When Ni4Mn3Fe (I4/mmm) is calculated with GGA-PBEsol (remark: doubtful: the cell and its end members may not have kept one structure), the excess enthalpy over a mechanical mixture of P4/mmm NiFe and P4/mmm NiMn is 42.07 meV atom⁻¹. When tetragonal FeMnNi2 (No. 123) is calculated with mBEEF (remark: doubtful: it includes the strain energy of another functional's geometry), the excess enthalpy over a mechanical mixture of P4/mmm NiFe and P4/mmm NiMn is 155.0 meV atom⁻¹. When tetragonal Fe3MnNi4 (No. 139) is calculated with HSE06 (remark: doubtful: it includes the strain energy of another functional's geometry), the excess enthalpy over a mechanical mixture of P4/mmm NiFe and P4/mmm NiMn is 117.6 meV atom⁻¹.